Simulation summary

With r2SCAN+rVV10, we obtain for C12H18Cu4I4N4 [#2] a shortest H–C bond length of 1.08 Å, a shortest N–C bond length of 1.33 Å, a shortest N–Cu bond length of 1.99 Å and a shortest Cu–I bond length of 2.58 Å. With HSE, we obtain for a nitrogen-on-tellurium substitution (NTe) in Ga2Ag2TeSe3 [#5] a transition level ε(0/-1) measured from the VBM of 0.04 eV and a transition level ε(0/-1) measured down from the CBM of 1.33 eV.